DFT results

alpha-magnesium antimonide, P = 4 GPa by DFT (PBEsol) => volumetric strain -7.246 %
KLaS2 [R-3m], at 3 GPa by DFT (PBEsol) => volumetric strain -6.275 %
calcium cyanamide [R-3m], P = 5 GPa by DFT (r2SCAN) => volumetric strain -6.021 %
α-zirconium, P = 6 GPa by DFT (PBEsol) => volumetric strain -5.518 %
dolomite CaMgC2O6 [R-3], at 8 GPa by DFT (PBEsol) => volumetric strain -7.122 %
stishovite (SiO2) [P42/mnm], at 8 GPa by DFT (PBEsol) => volumetric strain -2.577 %
α-GeTe [R3m], at 0.5 GPa by DFT (r2SCAN) => volumetric strain -1.631 %
A7 antimony, P = 0.5 GPa by DFT (PBEsol) => volumetric strain -1.160 %
tetragonal PTO, P = 5 GPa by DFT (PBEsol) => volumetric strain -5.208 %
nickeline (NiAs) [P63/mmc], at 5 GPa by DFT (PBEsol) => volumetric strain -3.011 %
ordered Mg0.5Zn0.5S0.5Se0.5 [P3m1], P = 1.5 GPa by DFT (PBEsol) => volumetric strain -2.347 %
gamma titanium aluminide, P = 20 GPa by DFT (PBEsol) => volumetric strain -12.13 %
wurtzite boron nitride, P = 7.5 GPa by DFT (PBEsol) => volumetric strain -1.863 %
YGa2 [P6/mmm], P = 4 GPa by DFT (r2SCAN) => volumetric strain -4.473 %
2H-silver aluminate, P = 8 GPa by DFT (PBEsol) => volumetric strain -4.238 %
KLiTe [P4/nmm], P = 2 GPa by DFT (PBEsol) => volumetric strain -7.501 %